Within r2SCAN+D3(BJ), ZrNiBi (Cmcm) is found to have a volume per atom of 21.8 Å³ per atom.
Within GGA-PBEsol, the (001) surface of Ca₈PN₄ (F-43m) (10.5-Å-thick slab) is found to have an E_surf of 0.48 J/m².
W replacing Ir in NbIr (P4/mmm) (on 1 of 16 sublattice sites) was studied in r2SCAN+SOC (remark: doubtful: it includes the strain energy of another functional's geometry), where its substitutional energy equals 1.97 eV.
The (100) surface of Mg₂SSe (Pmmn) (9.4-Å-thick slab) was studied in TPSS, where its computed band-gap energy equals 1.40 eV.